crystal, symmetry, method, result
Na4Nb2SbAsO12, "C2, monoclinic", r2SCAN meta-GGA, modulus of elasticity in shear 69 GPa; elastic modulus 174 GPa
TiFe5Al2, "P4/mmm, tetragonal", r2SCAN meta-GGA, net magnetization 1.2 μB per atom